## calcium silver phosphide (CaAg4P2) (space group P4_2/mnm, #136), (001) surface plane, 8.2 Å thin film
HSE06 results
DOS within ~0.2 eV of E_F: 0.247 states/eV per atom

## intermetallic CaAuIn (space group Pnma, #62), (100) surface plane, 10.9 Å thin film
v2-sregTM results
work function: 2.84 eV

## intermetallic MnFeNi5Ga (space group Amm2, #38)
PET-OMat-S (machine-learned potential) results
G_VRH: 65.40 GPa
modulus of elasticity (Hill average): 162.2 GPa
maximum phonon frequency at Γ (simulation cell): 283.4 cm⁻¹
mixing energy relative to MnFe6Ga and MnNi6Ga in the P-6m2 structure: 6.140 meV per atom
ν_H: 0.240
polycrystalline longitudinal elastic wave velocity v_l: 4.726 km/s

## CdZnS2 (space group P-4m2), (100) surface, 17.7 Å film
PBEsol results
electron affinity: 4.34 eV

## Ta3Nb3W2C4 (space group P3m1), P substituting for C (next to 3 Nb and 3 W), 1 in 16
HSE06 results
DOS within ~0.4 eV of E_F: 0.296 states/eV per atom

## intermetallic ScTiCo2 (space group Fm-3m, #225), (110) surface plane, 6.4 Å thin film
r2SCAN results
remark: doubtful
DOS within ~0.2 eV of E_F: 0.819 states/eV per atom
spin polarisation near the Fermi level: -17.36 %
largest on-site spin moment: 1.134 μ_B

## half-Heusler MgPdSb (space group F-43m, #216), (110) surface plane, 6.6 Å thin film
LDA results
remark: doubtful: it includes the strain energy of another functional's geometry
E_surf: 1.10 J/m²

## In3Se (space group R-3m)
PBEsol results
unit cell dimension a: 3.911 Å
unit-cell parameter c: 23.47 Å
mass per unit volume: 6.785 g/cm³
mean nearest-neighbour distance: 2.939 Å
minimum interatomic distance: 2.888 Å

## yttrium indium selenide (YInSe2) (space group R3m, #160), neutral In-on-Se antisite defect (3-fold site), cell size N_atoms = 28
DD-r²SCANH results
remark: doubtful: a label or description may not fit the structure that was computed
theoretical maximum gap around the Fermi energy: 0.644 eV

## SnGeTe2 (space group R3m), sheet, 1 layer
LDA results
remark: doubtful
electron affinity: 4.66 eV

## Mg2PtAg3O6, (010) film, about 14 Å thick ({11-20} on the underlying hexagonal axes), with Ca for the outermost Mg
r2SCAN results
DOS within ~0.2 eV of E_F: 0.548 states/eV per atom

## In2Al6AsPSb6 (space group Cm, #8)
LDA results
remark: doubtful: it includes the strain energy of another functional's geometry
formation energy: -0.18 eV/atom

## intermetallic Ta8PdPt (space group P-1, #2)
rVV10 results
DOS within ~0.4 eV of E_F: 0.824 states/eV per atom

## hafnium ruthenium silicide (Hf2RuSi2) (space group C2/m, #12), neutral vacancy on the Hf sublattice (15-fold site), cell size N_atoms = 30
r²SCAN+SOC results
DOS within ~0.4 eV of E_F: 0.465 states/eV per atom

## In4Ga2Te3Se3 (space group Cm, #8)
LDA results
conduction-band effective mass: 0.10 m_e

## Sc2Zn3Al (space group P63/mmc)
r2SCAN results
formation energy: -0.45 eV/atom

## titanium nickel arsenide (TiNi5As) (space group P4/mmm, #123), neutral vacancy on the Ti sublattice, 28-atom supercell, elemental reference states
PBEsol results
ΔE_f: 3.22 eV

## L10 NbIr, Sb replacing Ir, on 1 of 16 sublattice sites
r2SCAN results
unit cell dimension a: 2.855 Å
unit-cell parameter c: 3.930 Å
⟨d⟩ from the doped site to its 12 NNs: 2.912 Å
relative variation of the volume per atom: 1.147 %

## hcp Au (space group P63/mmc), (11-20) surface, 8.6 Å film
r2SCAN results
remark: doubtful
E_surf: 0.95 J/m²
experiment: Au (Fm-3m): mean surface energy 1.41 J/m² (at melting point, in vacuum, zero creep)

## aluminum vanadium oxide (AlVO4) (space group Pnc2, #30), neutral Al-on-vanadium antisite defect, 24-atom supercell, elemental reference states
HSE06 results
ΔE_f: 2.80 eV

## intermetallic Ti7Cr6 (space group R-3m, #166), (10-11) surface plane, 8.2 Å thin film
PBEsol results
work function: 3.87 eV

## HfZrSSe3 (space group Cm), sheet, 1 layer
HSE06+D3 results
electron affinity: 4.95 eV

## Ba2YO3F (space group P4/nmm, #129)
PBEsol results
remark: without LO-TO splitting
maximum zone-center phonon frequency (no LO-TO splitting): 566 cm⁻¹

## Hf3Ti3C2N4 (space group P4mm, #99), O replacing N (site 3 of 4), on 1 of 16 sublattice sites
r2SCAN results
unit cell dimension a: 3.128 Å
unit-cell parameter c: 13.41 Å
⟨d⟩ from the doped site to its 6 NNs: 2.343 Å
relative variation of the volume per atom: 0.285 %